Computed values

DD-PBE0 on HSE06 geometries gives Mn on Ga's site in wurtzite GaN (P63mc) (charge +1, spin 3/2, about Cs symmetry, nucleus: Ga with 4 N at 1.93 to 2.00 Å, 3.2 Å from the atom with the most spin, mean of 2 alike) an e²qQ/h for ⁶⁹Ga of 16.3 MHz and a N↑ − N↓ in the atom's Voronoi cell of 0.009 electrons.

DD-PBE0 on HSE06 geometries gives the Va_O-Va_O complex in β-gallium(III) oxide (C2/m) (charge +1, spin 1/2, on the O site with 3 Ga at a mean 1.91 Å and the O site with 3 Ga at a mean 1.87 Å, about C1 symmetry, nucleus: Ga with 5 O at 1.90 to 2.03 Å, 3.42 Å from the atom with the most spin) (remark: this charge is never the stable one) an e²qQ/h for ⁶⁹Ga of 26.7 MHz and a N↑ − N↓ in the atom's Voronoi cell of 0.033 electrons.